r2SCAN+rVV10 predicts that a Pca2_1 Hf0.5Zr0.5O2 (111) slab in vacuum (5 cation layers) (+1.5% in-plane biaxial strain, no adsorbates, polar axis along [001], Hf and Zr on alternating planes) (remark: not checked against measurements) has a parent-crystal energy at the film's strain, referenced to the bulk monoclinic P21/c phase at zero strain of 55.6 meV per cation and a vacuum level step across the film (positive-polarization side minus negative-polarization side) of -1.28 eV.
r2SCAN on r2SCAN+rVV10 geometries predicts that a substrate-free HfO2 film 8 cation layers thick, cut parallel to the (112) plane of the tetragonal P42/nmc crystal (indexed with a = 3.6 Å, b = 3.6 Å, c = 5.2 Å, clean slab biaxially strained by -3%) (remark: not checked against measurements) has a parent-crystal energy at the film's strain, referenced to the bulk monoclinic P21/c phase at zero strain of 219.3 meV per cation.
r2SCAN+rVV10 predicts that a Pca2_1 ZrO2 (001) slab in vacuum (6 cation layers) (polarization axis c, +3% applied biaxial strain, adsorbate-free, faces identified by their as-cleaved polarity) (remark: not checked against measurements) has a parent-crystal energy at the film's strain, referenced to the bulk monoclinic P21/c phase at zero strain of 111.5 meV per cation.